Computed values

compound; symmetry; system; method; remark; ¹⁸³W Fermi contact coupling a_iso [MHz]
hafnium zirconate; Pc, No. 7; W_Hf–Y_Zr pair, polar orthorhombic phase, Hf and Zr in alternate (001) planes, charge -1, spin 1, about C1 symmetry, nucleus: W with 7 O at 1.96 to 2.28 Å, part of the defect and with the most spin; HSE06; "transition-metal guests' couplings missed their lab check; much of the isotropic part may be the PAW potential's error; the PAW potential made test molecules' isotropic parts too large; the orbital term is left out, and may be large; the isotropic part lacks core polarization; in a test radical the isotropic part was over 25% off the all-electron value"; -178